compound	space group	method	E_vac − E_VBM [eV]
Be4MgTeSe4(120) surface	I-4, no. 82	r²SCAN+rVV10	6.08